Calculated properties

When Sr2CuSb2O8 (C2/m) (on the lattice of Sr2CuP2O8) is calculated with PBEsol0, the max. atomic spin moment m_s is 0.696 μB and the 50th-percentile optical transition energy is 12.57 eV. When C34H28N4 (C2/m) (P = 6 GPa) is calculated with HSE06+D3(BJ), the calculated smallest valence-to-conduction band gap at the same k-point is 1.713 eV. When CaSnTe2 (P4/mmm) is calculated with r2SCAN, the CBM effective mass is 0.11 mₑ. When TlFeSe2 (C2/m) is calculated with LDA (remark: not the ground state; doubtful), the density of electronic states g(E) within roughly 0.2 eV on either side of the Fermi level is 0.645 states/eV per atom.